Simulation summary

Task: estimate the HSE06 result for the (V_O–Si_La) defect complex in hexagonal La2O3 (defect charge +2, S = 1/2, O position (6 × La, d_avg = 2.73 Å), ~Cs point symmetry).
Answer: total spin population on the La atoms 0.71 electrons, total spin population on the O atoms 0.29 electrons and total spin population on the Si atoms 0.00 electrons